Zr4Ni5Ag3Sn4 in P-43m (on the lattice of Zr4Ag3Pd5Sn4) was studied in DFT-r2SCAN, where its average nearest-neighbor distance equals 2.821 Å and its Ni-site bond length averaged over the 8 nearest neighbours equals 2.866 Å.
Within DFT-r2SCAN, HfTi₂SiO₈ in #71 (on the lattice of HfSn2SiO8) is found to have an average nearest-neighbor distance of 1.921 Å and a Ti-site bond length averaged over the 6 nearest neighbours of 2.018 Å.
Within DFT-r2SCAN, MoPt4 in I4/m (+2.4% biaxial strain in the (001) plane, other dimensions held) is found to have an average nearest-neighbor distance of 2.774 Å, a minimum first-shell coordination distance d_min of Mo of 2.786 Å and a longest Mo bond length in the first coordination shell of 2.864 Å.
GaBiSe₂ in #166 (on the lattice of GaBiTe2) was studied in DFT-r2SCAN, where its average nearest-neighbor distance equals 3.099 Å and its Se-site bond length averaged over the 6 nearest neighbours equals 3.148 Å.
Within DFT-r2SCAN, 10H-ZnS in P63mc (+0.75% shear strain between [11-20] and [1-100]) is found to have an average nearest-neighbor distance of 2.331 Å, a minimum first-shell coordination distance d_min of S of 2.331 Å and a longest S bond length in the first coordination shell of 2.338 Å.
fergusonite lutetium niobate (+2% uniaxial strain along [010], other dimensions held) was studied in DFT-HSE06, where its average nearest-neighbor distance equals 1.937 Å, its minimum first-shell coordination distance d_min of O equals 1.843 Å and its longest O bond length in the first coordination shell equals 1.913 Å.
orthorhombic perovskite SRO (+3.38% shear strain between [010] and [100]) was studied in DFT-PBEsol, where its average nearest-neighbor distance equals 2.070 Å, its minimum first-shell coordination distance d_min of Ru equals 1.969 Å and its longest Ru bond length in the first coordination shell equals 1.985 Å.
TiWRu₃Co₃ in #115 (+2% biaxial strain in the (100) plane, other dimensions held) was studied in DFT-r2SCAN, where its average nearest-neighbor distance equals 2.596 Å, its minimum first-shell coordination distance d_min of Ti equals 2.650 Å and its longest Ti bond length in the first coordination shell equals 2.748 Å.